Crystal & Space group & Functional & Bulk modulus K [GPa] \\
\hline
NdHgAsO & P4/nmm & r2SCAN & 71 \\
AgCu$_{2}$TaTe$_{4}$ & P$\bar{4}$2m & r²SCAN+rVV10 & 32 \\
Hf5NbSi10As2 & P21/m & r2SCAN & 141 \\
Fe$_{3}$GaC & R$\bar{3}$m & r2SCAN & 159 \\